We ran transition-state theory on rev-vdW-DF2//r2SCAN+rVV10 on the reaction [C7H8N]* + MoCl5 → Cl* + [C7H8N]MoCl4* at a full inhibitor layer of p-toluidine (bound by toluidine → C7H8N* + ½ H2; 5.6 per nm²), less one molecule per cell, on TiN(100) (clean surface) (supercell area 1.78 nm², p$_{gas}$ = 10 Pa) (remark: not checked against measurements; each molecule is taken to wait as the bound ion; from a constrained structure, not a true saddle; in the adsorbed product the ligand only bridges to the surface; the top may be a constrained point on the way into the layer; the top of the way in, as none of the reaction's own was located; with estimated vibrations) and found that its log10 of the reverse rate constant in s⁻¹ (400 °C) is 1.6.
When the reaction N-H* + Hf(MeCp)2Me(OMe) → N-Hf(MeCp)2Me* + MeOH (Hf(MeCp)2Me(OMe) = methoxo(methyl)bis(methylcyclopentadienyl)hafnium) on α-cristobalite SiO2(101) with 4.9 NH2 per nm² (1.63 nm² cell, gas at 10 Pa) is calculated with transition-state theory on r2SCAN+rVV10 (remark: this method missed its lab check on sticking probabilities; the slab has a lower form; the surface is metastable, as it has a lower form), the Arrhenius activation energy of the reaction from the adsorbed state (250 °C) is 1.16 eV, the log10 of the prefactor of the reaction from the adsorbed state in s⁻¹ (250 °C) is 10.0, the log10 of the rate constant of the reaction from the adsorbed state in s⁻¹ (250 °C) is -1.2, the log10 of the reverse rate constant in s⁻¹ (250 °C) is 12.9 and the log10 of the reaction probability per collision (250 °C) is -11.6.